First-principles data

Calculations on Al1 As2 In3 Sb2 (C2) (under an applied pressure of 1 GPa) with DFT (r2SCAN) yield a softest optical mode frequency at q = 0 (negative if unstable) of 50.18 1/cm. Calculations on Rb2K3AgO2Te (Pmm2) (+3% biaxial strain in the (100) plane, other dimensions held) with PBEsol+D3(BJ) yield a calculated bandgap energy of 1.33 eV. Calculations on As1 Be1 Cs1 (P4/nmm) with DFT (r2SCAN) (remark: doubtful) yield a low-frequency dielectric constant of 12.8. Calculations on post-perovskite CaPtO3 with DFT (r2SCAN) yield a softest optical mode frequency at q = 0 (negative if unstable) of 107.0 1/cm, a lattice thermal conductivity (κxx + κyy + κzz)/3 at 300 K of 27.28 W/mK and a direction-averaged lattice contribution to the thermal conductivity at 300 K with every element isotopically pure of 27.77 W/mK. With PET-OMAD-S (machine-learned potential), we obtain for In1 Mg7 (Fm-3m) a polycrystalline longitudinal elastic wave velocity vl of 4.837 km/s, a shear sound speed (polycrystalline) of 2.468 km/s and an elastic Debye temperature θD of 292.0 K. Calculations on Co1 Fe1 Si1 Ti1 (F-43m) ((001) plane strained biaxially by +0.75%) with DFT-PBEsol yield a calculated bandgap energy of 0.00 eV. Calculations on Pt3 S3 Se1 Te2 (P3m1) ((0001) plane strained biaxially by -2.4%) with HSE06+D3(BJ) (remark: doubtful: it relaxed to a cell whose proportions differ from the given one's by over 8%) yield a calculated bandgap energy of 0.00 eV. Calculations on S3 Se2 Sn6 Te1 (C2) with DFT-PBEsol yield a Γ-point frequency of the computational cell's topmost phonon branch of 175.1 1/cm. Calculations on Ba2 O4 Pd1 (Cmmm) with MACE-MPA-0 (machine-learned potential) yield a mean atomic volume of 20.2 Å3/atom. Calculations on Ba2Cu2HfSe3S2 (C2/m) with DFT-PBEsol yield a mean atomic volume of 22.9 Å3/atom. Calculations on Br4 O1 Rb1 Ta1 (C2) with SevenNet-l3i5+D3(BJ) (machine-learned potential) yield a mean atomic volume of 27.7 Å3/atom. Calculations on Ga2TeS (P63mc) (at 4 GPa) with HSE06+D3 yield a (V − V0)/V0 of -12.04 %.